amorphous In-Ga-O with In:Ga = 1:5, Ga atom (bonded to 5 O at 1.86 to 2.02 Å) (the highest in coupling of 3 such), pristine, quenched model 7
functional: r2SCAN with semicore states
remark: such values missed their lab check; a learned potential made the glass
quadrupole coupling C_Q of ⁷¹Ga: 15.0 MHz

amorphous Ga-Zn-O with Ga:Zn = 2:1, Ga atom (bonded to 4 O at 1.83 to 1.87 Å) (the 3rd highest in coupling of 3 such), pristine, quenched model 4
functional: LAK on r2SCAN geometries
remark: such values missed their lab check; a learned potential made the glass
quadrupole coupling C_Q of ⁷¹Ga: -10.8 MHz

amorphous Ga-Zn-O with Ga:Zn = 1:5, Ga atom (bonded to 4 O; 3.79 Å from the defect) at an O vacancy holding two H (charge +2; as one H on metal and a hydroxyl; the missing O was bonded to 1 Ga and 3 Zn; nearest metals Ga at 1.7 Å, Zn at 2.1 Å, Zn at 2.1 Å, Zn at 2.3 Å and Zn at 3.4 Å)
functional: HSE06 on r2SCAN geometries
remark: such values missed their lab check; a learned potential made the glass
quadrupole coupling C_Q of ⁷¹Ga: 17.0 MHz

amorphous In-Ga-O with In:Ga = 2:1, Ga atom (bonded to 4 O at 1.83 to 1.94 Å), pristine, quenched model 7
functional: LAK on r2SCAN geometries
remark: such values missed their lab check; a learned potential made the glass
quadrupole coupling C_Q of ⁷¹Ga: 29.6 MHz

amorphous Ga2O3, Ga atom (bonded to 4 O; 3.45 Å from the defect) at interstitial H (charge -1; as a hydroxyl; nearest metals Ga at 2.4 Å, Ga at 2.4 Å, Ga at 2.6 Å, Ga at 2.6 Å and Ga at 2.6 Å)
functional: HSE06 on r2SCAN geometries
remark: such values missed their lab check; a learned potential made the glass; metals trap two of the electrons; includes a lasting rearrangement of the glass
quadrupole coupling C_Q of ⁷¹Ga: 9.1 MHz

amorphous Ga-Zn-O with Ga:Zn = 5:1, Ga atom (neighbours O at 1.80, 1.81 and 1.87 Å; H at 1.67 Å; nearest metal Ga at 2.76 Å; 1.67 Å from the defect) at an O vacancy holding one H (charge +1; as H on metal; the missing O was bonded to 3 Ga; nearest metals Ga at 1.7 Å, Ga at 1.8 Å, Ga at 2.6 Å, Ga at 3.3 Å and Ga at 3.4 Å)
functional: r2SCAN
remark: such values missed their lab check; a learned potential made the glass; includes a lasting rearrangement of the glass
quadrupole coupling C_Q of ⁷¹Ga: -19.2 MHz
field-gradient asymmetry η: 0.48

amorphous In-Ga oxide (In:Ga = 1:1), Ga atom (bonded to 4 O; 2.82 Å from the defect) at an O vacancy holding one H (charge +1; as H on metal; the missing O was bonded to 1 In and 2 Ga; nearest metals Ga at 1.9 Å, In at 2.3 Å, Ga at 2.8 Å, In at 3.5 Å and In at 3.6 Å)
functional: r2SCAN
remark: such values missed their lab check; a learned potential made the glass
quadrupole coupling C_Q of ⁷¹Ga: 23.0 MHz
field-gradient asymmetry η: 0.88

amorphous multicomponent oxide with In, Ga and Zn cations in a mole ratio of 1:2:1, Ga atom (neighbours O at 1.85, 1.92 and 1.92 Å; H at 1.53 Å; nearest metal Ga at 2.94 Å; 1.53 Å from the defect) at interstitial H (charge -1; as H on metal; nearest metals Ga at 1.5 Å, Zn at 2.3 Å, Ga at 3.1 Å, Ga at 3.2 Å and Ga at 3.2 Å)
functional: LAK on r2SCAN geometries
remark: such values missed their lab check; a learned potential made the glass; usually not the lowest form at this charge
quadrupole coupling C_Q of ⁷¹Ga: -34.4 MHz
field-gradient asymmetry η: 0.65

low-density a-InGaZnO4 (ρ = 4.75 g/cm³), Ga atom (bonded to 4 O; 3.82 Å from the defect) at an O vacancy (charge +2; the missing O was bonded to 1 In, 1 Ga and 2 Zn; nearest metals Zn at 1.9 Å, Ga at 2.2 Å, In at 2.6 Å, Zn at 2.7 Å and Zn at 3.0 Å)
functional: r2SCAN
remark: such values missed their lab check; a learned potential made the glass; includes a lasting rearrangement of the glass
quadrupole coupling C_Q of ⁷¹Ga: -13.4 MHz
field-gradient asymmetry η: 0.52

amorphous multicomponent oxide with In, Ga and Zn cations in a mole ratio of 1:3:6, Ga atom (bonded to 4 O at 1.82 to 1.87 Å) (the lower in coupling of 2 such), pristine, quenched model 8
functional: LAK on r2SCAN geometries
remark: such values missed their lab check; a learned potential made the glass
quadrupole coupling C_Q of ⁷¹Ga: 10.2 MHz

amorphous In-Ga-O with In:Ga = 1:2, Ga atom (bonded to 5 O; 3.53 Å from the defect) at an O vacancy holding one H (charge -1; as H on metal; the missing O was bonded to 2 In and 1 Ga; nearest metals In at 1.9 Å, In at 1.9 Å, Ga at 1.9 Å, In at 3.3 Å and Ga at 3.5 Å)
functional: LAK on r2SCAN geometries
remark: such values missed their lab check; a learned potential made the glass; metals trap two of the electrons, and in HSE06 such forms are almost never as stable as charge +1; the sign means little, as η is near 1
quadrupole coupling C_Q of ⁷¹Ga: -13.0 MHz

amorphous Ga-Zn-O with Ga:Zn = 1:1, Ga atom (bonded to 4 O; 3.78 Å from the defect) at an O vacancy holding two H (charge 0; as two H on metals; the missing O was bonded to 2 Ga and 1 Zn; nearest metals Ga at 1.8 Å, Ga at 2.1 Å, Zn at 2.1 Å, Ga at 3.5 Å and Zn at 3.7 Å)
functional: LAK on r2SCAN geometries
remark: such values missed their lab check; a learned potential made the glass
quadrupole coupling C_Q of ⁷¹Ga: -20.5 MHz

amorphous Ga-Zn oxide (Ga:Zn = 1:2), Ga atom (bonded to 5 O; 3.55 Å from the defect) at an O vacancy holding one H (charge -1; as H on metal; the missing O was bonded to 1 Ga and 2 Zn; nearest metals Zn at 1.3 Å, Zn at 2.0 Å, Ga at 2.7 Å, Ga at 3.2 Å and Ga at 3.4 Å)
functional: HSE06 on r2SCAN geometries
remark: such values missed their lab check; a learned potential made the glass; metals trap two of the electrons, and in HSE06 such forms are almost never as stable as charge +1
quadrupole coupling C_Q of ⁷¹Ga: 8.4 MHz

amorphous multicomponent oxide with In, Ga and Zn cations in a mole ratio of 4:1:1, Ga atom (bonded to 4 O at 1.82 to 1.87 Å) (the 3rd highest in coupling of 3 such), pristine, quenched model 5
functional: r2SCAN with semicore states
remark: such values missed their lab check; a learned potential made the glass
quadrupole coupling C_Q of ⁷¹Ga: -15.9 MHz

amorphous multicomponent oxide with In, Ga and Zn cations in a mole ratio of 1:4:1, Ga atom (bonded to 4 O; 3.77 Å from the defect) at an O vacancy with one H 2.6 Å away (charge -1; as H on metal; the missing O was bonded to 1 In and 2 Ga; the metals nearest to the vacant site are Ga at 1.4 Å, In at 1.9 Å, Ga at 2.1 Å, Zn at 3.1 Å and Ga at 3.4 Å)
functional: LAK on r2SCAN geometries
remark: such values missed their lab check; a learned potential made the glass; metals trap two of the electrons, and in HSE06 such forms are almost never as stable as charge +1; the sign means little, as η is near 1
quadrupole coupling C_Q of ⁷¹Ga: -19.0 MHz

amorphous multicomponent oxide with In, Ga and Zn cations in a mole ratio of 1:3:2, Ga atom (bonded to 5 O; 2.79 Å from the defect) at interstitial H (charge -1; as a hydroxyl; nearest metals Ga at 2.4 Å, Ga at 2.7 Å, Ga at 2.7 Å, In at 2.7 Å and In at 2.8 Å)
functional: HSE06 on r2SCAN geometries
remark: such values missed their lab check; a learned potential made the glass; metals trap two of the electrons, and in HSE06 such forms are almost never as stable as charge +1
quadrupole coupling C_Q of ⁷¹Ga: 15.9 MHz